With DFT (PBEsol), we obtain for the band of the bend of OH bonded to Si (mixed with the Si-O stretch of OH bonded to Si; the higher in wavenumber of 2 such; one mode per cell) at the reacting site before the step O-HfCl3* + MeNH2 → O-HfCl2(NHMe)* + HCl (earlier: HfCl4 binds at O-H and loses Cl as HCl) on SiO2(101) (α-cristobalite, 4.9 single silanols/nm²) (1.6 nm² cell) (remark: not checked against measurements) an infrared band strength per cell for out-of-plane polarisation of 4.1 km/mol.
Calculations on the band of the scissor of BH2 bonded to two Si (one mode per cell) at the reacting site after the step BH3(g) → BH2* + H* (at neighbouring atoms of two dimers in one row (bare Si and bare Si)) on otherwise H-terminated Si(001)-2×1 (2.4 nm² cell) with DFT (PBEsol) (remark: not checked against measurements; the product may have lower forms) yield an infrared band strength per cell for out-of-plane polarisation of 4.5 km/mol.
Calculations on the band of the symmetric Mo-S stretch of SH bonded to three Mo (one mode per cell) at the reacting site after the step H2S → SH* + H* (H2S dissociates at a bond to H) on Mo(110)-(2×1)-O surface, 0.5 ML O in threefold hollows (1.1 nm² cell) with r2SCAN+rVV10 (remark: not checked against measurements; the product may have lower forms) yield an infrared band strength per cell for out-of-plane polarisation of 1.6 km/mol.
Calculations on the band of the Al-O stretch of OH bonded to two Al and Ru (2 modes per cell) at the reacting site after the step O-H* + Ru(EtCp)2 → O-Ru(EtCp)* + EtCpH on hydroxylated α-Al2O3(0001) slab bearing 15.3 bridging OH per square nanometer of surface (1.4 nm² cell) with rev-vdW-DF2 (remark: not checked against measurements; the product may have lower forms; less sure, as it couples to atoms that were held) yield an infrared band strength per cell for out-of-plane polarisation of 67 km/mol.
Calculations on the band of the symmetric Sn-C stretch of CH3 bonded to Sn (one mode per cell) at the reacting site before the step O-SnMe3* + H2O → O-SnMe2(OH)* + CH4 (earlier: SnMe4 binds at O-H and loses Me as CH4) on amorphous InGaZnO4 with a surface OH density of 6.9 nm⁻² (1.2 nm² cell) with DFT (PBEsol) (remark: not checked against measurements; one small patch, and a learned potential made the glass) yield an infrared band strength per cell for out-of-plane polarisation of 4.6 km/mol.
With rev-vdW-DF2, we obtain for the band of the antisymmetric Zn-O stretch of O bonded to four Zn (8 modes per cell) on fluorinated wurtzite ZnO(10-10), with 11.9 F per nm² (1.3 nm² cell) (remark: not checked against measurements) an infrared band strength per cell for out-of-plane polarisation of 81 km/mol.
Calculations on the band of the antisymmetric Hf-O stretch of OH bonded to two Hf (mixed with the symmetric Hf-O stretch of OH bonded to two Hf; Hf-O stretch of OH bonded to two Hf; 2 modes per cell) at the reacting site after the step O-H* + O-HfCl3* → (O)2HfCl2* + HCl (earlier: HfCl4 binds at O-H and loses Cl as HCl; one surface proton had also moved) on hydroxylated monoclinic HfO2(001), with 7.6 bridging OH per nm² (1.1 nm² cell) with r2SCAN+rVV10 (remark: not checked against measurements; the product may have lower forms; less sure, as it couples to atoms that were held) yield an infrared band strength per cell for out-of-plane polarisation of 8.7 km/mol.
Calculations on the band of the symmetric C-H stretch of CH3 bonded to three Ru (one mode per cell) at the reacting site after the step InMe3 → InMe2* + Me* on pristine Ru(0001) (1.0 nm² cell) with rev-vdW-DF2 (remark: not checked against measurements; the product may have lower forms) yield an infrared band strength per cell for out-of-plane polarisation of 0.0 km/mol.
Calculations on the band of the wag of NH2 bonded to Hf and Si (the lower in wavenumber of 2 such; one mode per cell) at the reacting site after the step N-HfCl2(NH2)* + NH3 → N-HfCl(NH2)2* + HCl (earlier: HfCl4 binds at N-H and loses Cl as HCl, then NH3 replaces the grafted group's Cl with NH2, releasing HCl) on β-Si3N4(0001) with 6.0 NH2 and 6.0 NH per nm² (1.5 nm² cell) with DFT (PBEsol) (remark: not checked against measurements; the product may have lower forms; rough, from few k-points) yield an IIR per cell (in-plane, x + y) of 160 km/mol.